First-principles data

According to r²SCAN, wurtzite AlN with 41.7% Sc on the cation sublattice, the Sc atoms occupying only every other basal plane (relaxed lattice, Al28Sc20N48 simulation cell, single ferroelectric domain) has a piezoelectric modulus e33 of 1.87 C/m2, a piezoelectric modulus e31 of -0.57 C/m2, a piezoelectric modulus e15 of -0.29 C/m2 and an e31,f of -1.67 C/m2.
At the PBE0-D3(BJ) level, the gas-phase reaction MoF5(NCO) → MoF5 + NCO (remark: not checked against measurements) shows a bond-breaking enthalpy at 298 K of 238.7 kJ mol⁻¹ and a ΔS_rxn at 298 K and 1 bar of 188 J/(mol K).